DFT results

Q: What does ωB97M-V/SMD//B3LYP-D4 with no outer waters give for [Ti(C4H4O6)(OH)2(H2O)2] in water (distorted octahedral, singlet, ligand bound by 1 alcohol O and 1 carboxyl O, protonated at alcohol O and carboxyl O; ligand, in any protonation state: L-tartrate)?
A: The Wiberg bond order from Ti to the ligand's alcohol O is 0.90, the Ti–O(carboxyl) Wiberg bond index is 0.42, the minimum Ti–OH Wiberg bond order is 0.98, the largest Wiberg index between titanium and any coordinated OH⁻ is 0.99, the minimum titanium–water Wiberg bond index is 0.23 and the greatest Ti–Ow Wiberg index among the water ligands is 0.31.

Q: What does rev-vdW-DF2//r2SCAN+rVV10 give for the reaction 1/2 H2(g) → H(surface) on initially clean Ni(100) after adsorption of 12.5 H atoms per nm² (simulation cell with a 0.96 nm² cross-section parallel to the surface) (remark: r2SCAN+rVV10 missed its lab check; its electronic state is in doubt)?
A: The mean energy change of the reaction on going from zero to this coverage is -0.53 eV and the average ΔE of reaction over the coverage range from 8.3 per nm² to the present coverage is -0.54 eV.

Q: What does LAK on r2SCAN geometries give for an H atom (neighbours Zn at 1.70 Å (which has 4 O), In at 2.41 Å (4 O); nearest O at 2.34 and 2.62 Å) at an O vacancy holding two H (charge +1; as two H on metals; the missing O was bonded to 3 In; nearest metals In at 2.1 Å, In at 2.1 Å, In at 2.2 Å, Zn at 3.3 Å and Zn at 3.4 Å) in a-InZnO (In:Zn = 5:1) (remark: a learned potential made the glass; the structure isn't a minimum in HSE06; this form is never the stable one in HSE06)?
A: The ¹H a_iso is 661 MHz, the A_min(¹H) (hyperfine principal value of smallest magnitude) is 659 MHz, the A_mid(¹H) (hyperfine principal value of intermediate magnitude) is 659 MHz and the ¹H hyperfine coupling tensor principal component (largest in magnitude) is 664 MHz.

Task: estimate the PBEsol ΔSCF on r2SCAN+rVV10 geometries result for a C atom (in C2H5O3Zn; bonded to 2 H, O and C) of the adsorbed product of the step O-ZnEt* + O3 → O-Zn(OOOEt)* (earlier: ZnEt2 binds at O-H and loses Et as C2H6) on hydroxylated wurtzite ZnO(0001), with 5.6 bridging OH per nm² (coverage 0.92 per nm²) (remark: not checked against measurements; the slab has an unscreened polarization field; the product may have lower forms).
Answer: core-level C 1s binding-energy shift (relative to C bonded to 3 H and C in gaseous ZnEt2) -0.70 eV

Task: estimate the binary-encounter-Bethe (BEB) theory on Hartree-Fock orbitals with an ωB97M-V threshold result for gaseous Nb(SH)5 (name: pentakis(sulfanyl)niobium) (remark: not checked against measurements; Hartree-Fock's electronic state may differ from DFT's).
Answer: total electron-impact ionization cross section at 70 eV 23.3 Å², total electron-impact ionization cross section at 100 eV 21.9 Å², total electron-impact ionization cross section at 200 eV 16.6 Å², total electron-impact ionization cross section at 500 eV 9.37 Å² and total electron-impact ionization cross section at 1000 eV 5.59 Å²

Q: What does r2SCAN-D4//ωB97X-D3(BJ) give for the electron-induced loss of a singly charged bromine cation from gas-phase SiFBrI2 leaving neutral SiFI2 and 2 free electrons (remark: not checked against measurements)?
A: The thermodynamic energy threshold E_thr at 0 K is 15.52 eV.

Task: estimate the r2SCAN on HSE06 geometries result for C_{O} in ferroelectric orthorhombic HfO2 (charge +1, spin 1/2, on the O site with 4 Hf at a mean 2.18 Å, about C1 symmetry, nucleus: Hf with 6 O at 2.05 to 2.25 Å and 1 C at 2.36 Å, 2.36 Å from the atom with the most spin) (remark: the electron may be partly the host's own; the isotropic part lacks core polarization).
Answer: isotropic hyperfine coupling constant of ¹⁷⁷Hf 72.2 MHz and dipolar ¹⁷⁷Hf hyperfine coupling constant T (A∥ = a_iso + 2T) 7.44 MHz

Q: What does scalar-relativistic MP2 give for an isolated neutral Ca–Co atom pair (collision treated classically, repulsive wall only, lowest state found, as a function of relative translational energy) (remark: not checked against measurements; less sure, as one determinant describes the pair poorly; far from CCSD(T), as second order isn't enough)?
A: The momentum-transfer cross section at 100 eV is 2.90 Å², the momentum-transfer cross section at 300 eV is 1.80 Å², the momentum-transfer cross section at 1000 eV is 0.987 Å² and the momentum-transfer cross section at 3000 eV is 0.484 Å².

Q: What does DD-PBE0 on r2SCAN+rVV10 geometries give for anatase TiO2 ((001) film strained 50% of the way to the lattice of LaNiO3, space group I41/amd) (remark: not checked against measurements)?
A: The calculated VBM–CBM gap is 3.45 eV.

Task: estimate the RPBE ΔSCF on r2SCAN+rVV10 geometries result for a C atom (bonded to O and Ru, and to 2 Ru and Al of the surface; one of 3 alike) of intact adsorbed tricarbonyl(1,3-cyclohexadiene)ruthenium on clean (110)-oriented RuAl surface (adsorbed at an areal density of 1.00/nm²) (remark: not checked against measurements).
Answer: core-level C 1s binding-energy shift (relative to C bonded to O and Ru in gaseous Ru(chd)(CO)3, after adding the adsorbate-free surface's work function) -2.72 eV

Task: estimate the LAK on r2SCAN geometries result for a Ga atom (bonded to 4 O; to 5 O without the defect; 2.86 Å from the defect) at an O vacancy (charge +2; the missing O was bonded to 1 Ga and 3 Zn; nearest metals Zn at 2.1 Å, Zn at 2.4 Å, Ga at 2.5 Å, Ga at 2.9 Å and Zn at 3.2 Å) in amorphous mixed oxide of indium, gallium and zinc in the atomic proportions 1:3:6 (remark: such values missed their lab check; a learned potential made the glass; the structure isn't a minimum in HSE06; includes a lasting rearrangement of the glass).
Answer: quadrupole interaction constant C_Q of the ⁷¹Ga nucleus -21.1 MHz

Q: What does transition-state theory on r2SCAN+rVV10 give for one Ne atom in Si32C16O48H32 supercell representing OSG (SiCOH) with one CH2 bridge per three oxygen bridges (bottleneck of one cell, d(center–nearest atom) = 1.85 Å in the unperturbed host, guest–host d_min = 2.07 Å for Ne···H) (remark: not checked against measurements; the glass is a bond-switching model; uncertain by an order of magnitude or more; a real film may be far more permeable)?
A: The log_10 of the 25 °C dilute-gas permeability through that cell, expressed in mol s⁻¹ m⁻¹ Pa⁻¹ is -14.3, the log_10 of the 200 °C dilute-gas permeability through that cell, expressed in mol s⁻¹ m⁻¹ Pa⁻¹ is -13.9 and the log_10 of the 400 °C dilute-gas permeability through that cell, expressed in mol s⁻¹ m⁻¹ Pa⁻¹ is -13.7.

Task: estimate the LDA result for rutile TiO2 with 2 La for Ti and 1 O vacancy in 8 formula units (lowest arrangement found, (001) film at -2% biaxial strain, space group P1) (remark: not checked against measurements; the rutile cell is partly reconstructed).
Answer: strain energy relative to the unstrained cell 15.1 meV per formula unit and average biaxial stress (+ tensile, − compressive) -3.4 GPa

Task: estimate the optB88-vdW//r2SCAN+rVV10 result for the reaction O-H* + Mo(PhEt)2 → O-Mo(PhEt)(PhEt·H)* (Mo(PhEt)2 = bis(ethylbenzene)molybdenum) at a full inhibitor layer of trimethoxy(propyl)silane (bound by Si(nPr)(OMe)3 + H* → SiC5H13O2* + CH4O; 2.8 per nm²), less one molecule per cell, on amorphous SiO2 with 4.1 OH/nm² (cell footprint 1.45 nm²) (remark: not checked against measurements; an unconfirmed saddle; one patch of a glass that a learned potential made; the slab has a lower form).
Answer: energy of the transition state with respect to the separated reactants 0.33 eV, ΔE‡ (from the adsorbed state) 1.55 eV and transition-state destabilization by the inhibitor (positive if raised), inhibited minus uninhibited surface at their respective best sites 0.84 eV

Q: What does HSE06 give for Pb_{In} in Al7InN8 (No. 8) (ordered alloy) (remark: a charge may not be stable; this method missed its lab check on levels)?
A: The PL FWHM (300 K, hole capture, initial charge 0) is 0.63 eV.

Task: estimate the harmonic transition-state theory on rev-vdW-DF2 result for (CH3)3CN* → CH3C(CH3)N* + CH3* on the N-terminated ε-TaN(10-11) surface (remark: this method missed its lab check on barriers).
Answer: log10 of the forward rate coefficient in s⁻¹ at 200 °C 1.7, log10 of the forward rate coefficient in s⁻¹ at 300 °C 3.7, log10 of the forward rate coefficient in s⁻¹ at 400 °C 5.1 and base-10 logarithm of the per-site reverse rate constant in s⁻¹ at 300 °C and unit coverages 0.7

Task: estimate the scalar-relativistic MP2 result for an isolated neutral Ru–Re atom pair (energies in the center-of-mass system, collision at zero impact parameter, lowest state found) (remark: not checked against measurements; lacks spin-orbit coupling, which matters here).
Answer: turning-point distance for a collision energy of 30 eV 1.368 Å

Task: estimate the rev-vdW-DF2//r2SCAN+rVV10 result for the etch step (*Si)(*SiH)2Si(OH) + H2O(g) → (*Si)(*SiH)Si(OH)2 + *SiH2 (H2O breaking the Si-Si chain bond) on Si(110) with a single hydrogen atom chemisorbed on each first-layer silicon atom (computational cell spanning 1.25 nm² in the surface plane) (remark: not checked against measurements).
Answer: E_ads of the reactant (negative if bound) -0.34 eV, energy of reaction (infinitely separated reactants to product) 0.32 eV and product energy relative to the separated reactants at the best site found 0.21 eV

Q: What does r2SCAN+rVV10 give for bis(cyclopentadienyl)ruthenium adsorbed on a full inhibitor layer of ethanol (bound by EtOH → C2H5O* + ½ H2; 4.7 per nm²), less one molecule per cell, on bare Cu(111) (1.48 nm² cell) (remark: not checked against measurements)?
A: The adsorption energy of the intact molecule, negative when bound is -0.72 eV.

Q: What does transition-state theory on r2SCAN+rVV10 give for an isolated W adatom on two pseudomorphic Nb layers grown on W(110) (remark: not checked against measurements; the added element's arrangement is assumed)?
A: The single-path hopping rate in the most favorable direction at 25 °C is 720000 s⁻¹, the single-path hopping rate in the most favorable direction at 100 °C is 1.3e+07 s⁻¹, the single-path hopping rate in the most favorable direction at 250 °C is 3.6e+08 s⁻¹ and the single-path hopping rate in the most favorable direction at 400 °C is 2.3e+09 s⁻¹.

Q: What does RPBE//rev-vdW-DF2 give for WSi2(112) surface (No. 139) (outer planes as cut: Si/W/Si/Si at depths of 0.0/0.7/1.3/2.0 Å, axes: 3.2 × 3.2 × 7.9 Å) (remark: not checked against measurements)?
A: The surface energy σ is 2.22 J/m^2.

Q: What does r²SCAN give for a single oxygen vacancy co-decorated with H and F near the amorphous SiO2/amorphous InGaZnO4 heterointerface (1.3 angstroms inside the InGaZnO4 (amorphous) from interface 1) (remark: one site in one model; a lower structure may be missing; not checked against measurements)?
A: The binding energy (positive if bound) relative to a free H atom and a free F atom (charge +2 before and after) is 8.15 eV, the binding energy (positive if bound) relative to a free H atom and a free F atom (Fermi level at the VBM of amorphous InGaZnO4) is 8.15 eV, the binding energy (positive if bound) relative to a free H atom and a free F atom (Fermi level at mid-gap of amorphous InGaZnO4) is 8.15 eV and the binding energy (positive if bound) relative to a free H atom and a free F atom (Fermi level at the CBM of amorphous InGaZnO4) is 8.15 eV.

Q: What does RPBE//rev-vdW-DF2 give for the reaction TiBr* + H* → Ti* + HBr* on Al-terminated γ-TiAl(110) (remark: this method puts whole depositions too far uphill)?
A: The surface reaction energy ΔE, each adsorbate in its own cell is 2.43 eV.

Task: estimate the scalar-relativistic ωB97M-V result for an isolated neutral S–Hf atom pair (energies in the center-of-mass system, collision at zero impact parameter, lowest state found) (remark: not checked against measurements; lacks spin-orbit coupling, which matters here).
Answer: turning-point distance for a collision energy of 1 eV 1.660 Å, turning-point distance for a collision energy of 3 eV 1.615 Å, turning-point distance for a collision energy of 10 eV 1.498 Å, turning-point distance for a collision energy of 30 eV 1.315 Å, turning-point distance for a collision energy of 100 eV 1.046 Å and turning-point distance for a collision energy of 300 eV 0.810 Å